First-principles data

At the DFT-r2SCAN level, RhKGeO4 [Pnma] shows a computed E_gap of 2.08 eV. According to r2SCAN+rVV10, ordered K0.5Na0.5BeF3 [P1] has a computed E_gap of 7.94 eV. According to r2SCAN+rVV10, thorium telluride (ThTe2) [P4/nmm] has a computed E_gap of 0.07 eV. According to r2SCAN+U, Gd2MgFeO6 [R-3] has a computed E_gap of 2.00 eV.